PBEsol on HSE06 geometries gives Au on Si's site next to Te on Si's site in diamond cubic Si (space group Fd-3m) (charge +1, spin 1, about C3v symmetry, nucleus: Si with 4 Si at 2.35 to 2.36 Å, 7.71 Å from the atom with the most spin, mean of 6 alike) (remark: the ground state is unsure) a spin density integrated over the atom's Voronoi cell of 0.016 electrons. DD-PBE0 on HSE06 geometries gives interstitial Ir in alpha-Al2O3 (space group R-3c) (charge 0, spin 1/2, about C1 symmetry, nucleus: Ir with 5 O at 2.01 to 2.48 Å and 1 Al at 2.18 Å, part of the defect and with the most spin) (remark: this charge is never the stable one) a spin density integrated over the atom's Voronoi cell of 0.773 electrons. DD-PBE0 on HSE06 geometries predicts that a Si-on-C antisite next to a vanadium-on-Si substitution in 4H-SiC (4H polytype, charge -1, spin 1, on the quasi-cubic site of C and the quasi-cubic site of Si, about C3v symmetry, nucleus: Si with 4 C at 1.83 to 1.94 Å and 1 V at 2.64 Å, 2.64 Å from the atom with the most spin, mean of 3 alike) has a spin density integrated over the atom's Voronoi cell of 0.028 electrons. DD-PBE0 on HSE06 geometries gives an Y-on-La substitution next to an Y-on-La substitution in hexagonal La$_2$O$_3$ (space group P-3m1, no. 164) (charge -1, spin 1/2, about C1 symmetry, nucleus: La with 7 O at 2.35 to 2.89 Å, with the most spin) (remark: the defect's images may have set the spin's place) a spin density integrated over the atom's Voronoi cell of 0.102 electrons.